DFT (r2SCAN) run on monoclinic hafnium(IV) oxide (#14), Ba_Hf-Sr_Hf pair, charge -2, on the O site with 3 Hf at 2.04 to 2.14 Å finished: q_Bader(O) for one atom 4.3 Å from the defect center = -1.32 e
r2SCAN on r2SCAN+rVV10 geometries run on α-quartz SiO2(10-10) with 7.6 vicinal silanols per nm², surface O atom (bonded to Si, and to O of the adsorbate; 2.2 Å below the adsorbate-free surface's top heavy atom) beside adsorbed atomic O, coverage 0.76 per nm² (remark: at best metastable, as a reacted form is lower; a bond of the surface opens) finished: ground-state q_Bader(O) = -0.82 e